r²SCAN predicts that trigonal Al2 Ba3 Mo1 O9 (P-3m1, No. 164) (external pressure of 4 GPa) has a lowest zone-center optical phonon frequency (negative if imaginary) of 113.0 1/cm.
r²SCAN gives PtAu2 (C2/m) (+2.4% uniaxial strain along [100]) a lowest zone-center optical phonon frequency (negative if imaginary) of 71.02 1/cm.
WC predicts that tetragonal Ag1 Lu1 O1 (P4/nmm, No. 129) has a lowest zone-center optical phonon frequency (negative if imaginary) of 46.82 1/cm.
HSE06 gives orthorhombic Mg1 O3 Sn1 (Pnma, No. 62) a lowest zone-center optical phonon frequency (negative if imaginary) of -140.2 1/cm.